DFT-PBEsol run on PtCo2 (#62), neutral Co vacancy (site 2 of 2), 24 atoms/cell finished: density of electronic states g(E) within roughly 0.4 eV on either side of the Fermi level = 1.152 states/eV per atom, spin polarization ratio near the Fermi energy = -53.68 %, total magnetic moment per cell = 29.79 Bohr magnetons, maximum spin magnetic moment on a single atom = 1.885 Bohr magnetons
HISS run on Fe3Al2Si (P63/mmc) finished: density of electronic states g(E) within roughly 0.4 eV on either side of the Fermi level = 0.236 states/eV per atom, spin polarization ratio near the Fermi energy = -12.47 %, maximum spin magnetic moment on a single atom = 2.430 Bohr magnetons
DFT-HSE06 run on Si3C (#164), As on the Si site (next to 1 C), with 16.7% arsenic finished: density of electronic states g(E) within roughly 0.4 eV on either side of the Fermi level = 0.136 states/eV per atom
DFT-r2SCAN run on AuGeAs2 (#122) finished: density of electronic states g(E) within roughly 0.4 eV on either side of the Fermi level = 0.404 states/eV per atom
DFT-r2SCAN run on GaB4P5 (#160) finished: density of electronic states g(E) within roughly 0.4 eV on either side of the Fermi level = 0.069 states/eV per atom
HSE03 run on FeSN (Pmn21) finished: density of electronic states g(E) within roughly 0.4 eV on either side of the Fermi level = 0.030 states/eV per atom, spin polarization ratio near the Fermi energy = -68.03 %, maximum spin magnetic moment on a single atom = 1.004 Bohr magnetons
optPBE-vdW run on Sn7Ni3 (#229), neutral Sn vacancy (7-fold site), 40 atoms/cell (remark: doubtful) finished: density of electronic states g(E) within roughly 0.4 eV on either side of the Fermi level = 0.561 states/eV per atom
DFT-HSE06 run on Pt2LaSrP2 (#164), neutral La vacancy, 24 atoms/cell finished: density of electronic states g(E) within roughly 0.4 eV on either side of the Fermi level = 0.438 states/eV per atom
DFT-r2SCAN run on Mg5Sr2Si3 (#35), Ba on the Sr site (12-fold site), 1 out of 6 finished: density of electronic states g(E) within roughly 0.4 eV on either side of the Fermi level = 0.251 states/eV per atom
r2SCAN-L run on Nb2ScYGe2 (#99) finished: density of electronic states g(E) within roughly 0.4 eV on either side of the Fermi level = 0.781 states/eV per atom
DFT-PBEsol run on Co3Ir3Ru (#176), neutral Co vacancy, 28 atoms/cell finished: density of electronic states g(E) within roughly 0.4 eV on either side of the Fermi level = 1.349 states/eV per atom, spin polarization ratio near the Fermi energy = 3.36 %, total magnetic moment per cell = 12.07 Bohr magnetons, maximum spin magnetic moment on a single atom = 1.188 Bohr magnetons
HISS run on rock salt ThC finished: density of electronic states g(E) within roughly 0.4 eV on either side of the Fermi level = 0.184 states/eV per atom